Calculated properties

With DFT (r2SCAN), we obtain for the PtAuGa₂ (010) surface [Pmc2₁] (12.7 Å thick) a surface energy γ of 1.29 J/m².
With r²SCAN+rVV10, we obtain for the Sc₂FeAl₄Ge₂ (101) surface [I4/mmm] (7.8 Å thick) (remark: doubtful: it includes the strain energy of another functional's geometry) a surface energy γ of 1.78 J/m².
With GAM, we obtain for the Y₂Ir₃Ga (10-10) surface [P6₃/mmc] (14.2 Å thick) (remark: doubtful: it includes the strain energy of another functional's geometry) a surface energy γ of 1.92 J/m².
With r²SCAN+D3(BJ), we obtain for the (010) surface of RbHS [P21/m] (20.2 Å film) a surface energy γ of 0.29 J/m².
With PET-OMAD-S (machine-learned potential), we obtain for the Sc₅Al₃ (110) surface [P4/mmm] (6.6 Å thick) a surface energy γ of 1.24 J/m².
With PET-OMat-S (machine-learned potential), we obtain for the Ca₆Zn₅Ga (010) surface [Cmmm] (7.6 Å thick) a surface energy γ of 0.56 J/m².
Calculations on the La₂Cu₃Si (10-10) surface [P6₃/mmc] (14.3 Å thick) with DFT (PBEsol) yield a surface energy γ of 1.10 J/m².
With DFT (r2SCAN), we obtain for the ordered W₁.₅Mo₀.₅Cr (101) surface [P4/mmm] (8.7 Å thick) (remark: doubtful: a missing or small moment may come from starting with too little spin, or none) a surface energy γ of 3.75 J/m².